{"formula": "Hg3SbI3", "sg": "Pm", "xc": "HSE12", "theoretical smallest direct gap [eV]": 1.207, "hole mass (harmonic mean over directions) [m_e]": 0.157}
{"formula": "Ba2Bi2O7", "sg": "C2/m, no. 12", "case": "-2.4% (010) biaxial strain", "xc": "GW (G0W0 from r2SCAN)", "theoretical smallest direct gap [eV]": 3.168}
{"formula": "ScIn3AlN5", "sg": "Imm2, no. 44", "case": "+3% biaxial strain in (001), no Poisson relaxation", "xc": "HSE06 hybrid DFT", "theoretical smallest direct gap [eV]": 1.410, "energy relative to the unstrained cell [meV/atom]": 25.64, "mean in-plane stress, positive in tension [GPa]": 9.075}
{"formula": "Mg3Nb6O11", "sg": "P-3m1", "case": "+1.5% biaxial strain in the (10-10) plane, other dimensions held", "xc": "DFT (PBEsol)", "remark": "doubtful: the gap is so narrow that the bands may be crossed or inverted", "theoretical smallest direct gap [eV]": 0.631}